First-principles data

GeSi3O8 (Immm) by an optimally tuned hybrid (PBE-based) => tuned share of exact exchange at short range 33.9 %, spread of the Wannier function that it's tuned on 0.81 Å²
ReSc₆O₁₂ (R3̄, No. 148) by r2SCAN+rVV10 => density 5.05 g/cm³, energy above competing phases 3 meV/atom, cohesive energy 6.99 eV/atom
Pr2C2I (C2/c), (100) surface by r2SCAN+rVV10 => work function 3.89 eV
NiBiSe (P2₁3, No. 198) by r2SCAN (remark: the magnetic order is undecided) => magnetic moment 0.04 μB per atom
Ag₂BaGeS₄ (I4̄2m, No. 121), gap: HSE06, wavelength: 589, thickness: 500 by r2SCAN with independent particles and HSE06's gap, at long wavelengths => long-wave refractive index by independent particles 2.39, long-wave birefringence by independent particles 0.167
W₁₁Ta₅ (Pm, No. 6) by r2SCAN+rVV10 (remark: 64% if the elements aren't told apart) => share of the equilibrium shape on its main form of face 21 %
Zn₄Pt₂Na (P4₂/mnm, No. 136), (100) slab by RPBE (remark: relaxed again to a volume 9% larger than its try's) => adsorption energy of H by RPBE -0.01 eV
AlNi₄ (I4/m, No. 87) by r2SCAN+rVV10 => density 8.03 g/cm³, energy above competing phases 50 meV/atom, cohesive energy 4.96 eV/atom, states at Fermi level 0.86 per eV per atom